With DD-RSH-CAM, we obtain for F substituting for O (F(O)) in anatase TiO2 a distance from the F atom to its nearest neighbour, Ti (charge +1) of 2.07 Å and a displacement of the F atom from the lattice site (charge +1) of 0.10 Å.